DFT results

[r²SCAN+rVV10] MnNiSeS [Pmm2], 3 + 3 superlattice: reflectance at 589 nm = 39.45 %, refractive index at 589 nm = 2.503, extinction coefficient at 589 nm = 2.065, refractive index at 193 nm = 1.710, extinction coefficient at 193 nm = 1.391
[rMS-RPBEl] Ag5Pd5Sn2 [Pmmm], 1 + 1 superlattice: reflectance at 589 nm = 66.79 %, extinction coefficient at 589 nm = 3.795, refractive index at 193 nm = 1.314, extinction coefficient at 193 nm = 1.617
[LAK] quaternary Heusler MnFeCoGa [F-43m], 1 + 1 superlattice: reflectance at 589 nm = 42.96 %, refractive index at 589 nm = 2.385, extinction coefficient at 589 nm = 2.295, refractive index at 193 nm = 1.521, extinction coefficient at 193 nm = 1.766
[BEEF-vdW] Sn2MoWO8 [Imm2], superlattice, 1/1 stacking: reflectance at 589 nm = 14.29 %, refractive index at 589 nm = 2.175, extinction coefficient at 589 nm = 0.263, refractive index at 193 nm = 2.161, extinction coefficient at 193 nm = 0.994
[MS-PBEl] NbNiPd [Pmmm], superlattice, 1/1 stacking: reflectance at 589 nm = 55.92 %, refractive index at 589 nm = 4.138, extinction coefficient at 589 nm = 3.340, refractive index at 193 nm = 1.139, extinction coefficient at 193 nm = 2.436
[MN15-L] BaSrMgZnSi2 [Pmm2], superlattice, 1/1 stacking: reflectance at 589 nm = 50.58 %, extinction coefficient at 589 nm = 2.731, refractive index at 193 nm = 0.791, extinction coefficient at 193 nm = 1.772
[DFT-r2SCAN] ZnInPO [Pmc2_1]: reflectance at 589 nm = 26.24 %, refractive index at 589 nm = 2.989, extinction coefficient at 589 nm = 0.545, refractive index at 193 nm = 1.929, extinction coefficient at 193 nm = 2.008
[DFT-r2SCAN] Zn2VS4 [I-4]: reflectance at 589 nm = 21.65 %, refractive index at 589 nm = 2.603, extinction coefficient at 589 nm = 0.553, refractive index at 193 nm = 2.007, extinction coefficient at 193 nm = 1.048